{"formula": "WBi2O6", "sg": "C2/m, no. 12", "xc": "r2SCAN", "me* [m_e]": 2.20}
{"formula": "C6N4S2Cl2", "sg": "P21/c, no. 14", "xc": "r2SCAN+rVV10", "average Bader volume of C [Å³]": 8.0, "average Bader volume of N [Å³]": 15.4, "average Bader volume of S [Å³]": 19.7, "average Bader volume of Cl [Å³]": 29.8}
{"formula": "Ca3Rh2Se6O18", "sg": "R-3c, no. 167", "xc": "r2SCAN", "formation energy [eV/atom]": -1.49}
{"formula": "Cu3Y2Ca", "sg": "P4/mmm, no. 123", "xc": "r2SCAN", "formation energy [eV/atom]": -0.15}
{"formula": "La4SbTe7", "sg": "P-4m2, no. 115", "xc": "r2SCAN+rVV10", "mean interband ε″ (800–2500 nm)": 3.2}
{"formula": "Tl2InSbBr6", "sg": "R3", "xc": "r2SCAN shifted to the HSE06 gap + spin-orbit coupling", "RI at 589 nm (polarization ⊥ c)": 2.86, "n (E ∥ c, λ = 589 nm)": 2.76}
{"formula": "RhCo2KCl8", "sg": "R-3, no. 148", "xc": "HSE06", "theoretical lowest direct bandgap [eV]": 2.98}
{"formula": "Al9Ni3Y", "sg": "R32, no. 155", "xc": "r2SCAN", "K0 [GPa]": 114}
{"formula": "Ba3Bi2O", "sg": "Pbam", "xc": "r2SCAN+rVV10", "mean Bader charge on barium atoms [e]": 1.32, "mean Bader charge on bismuth atoms [e]": -1.26, "mean Bader charge on oxygen atoms [e]": -1.45}
{"formula": "WMoTeSe2S", "sg": "P3m1", "xc": "r2SCAN+rVV10", "absorption cross section per unit volume of a small sphere in water from 400 to 700 nm [μm²/μm³]": 5.8, "absorption cross section per unit volume of a small sphere in water from 700 to 1350 nm [μm²/μm³]": 0.71}
{"formula": "Na2LaCO7P", "sg": "P21/m, no. 11", "xc": "r2SCAN", "energy above the convex hull [meV per atom]": 57, "energy of cohesion [eV/atom]": 5.61, "ρ [g cm⁻³]": 3.25}
{"formula": "Zn8Co4Y", "sg": "I4/mmm, no. 139", "xc": "r2SCAN", "site-resolved magnetic moment (Co) [μ_B]": 1.55}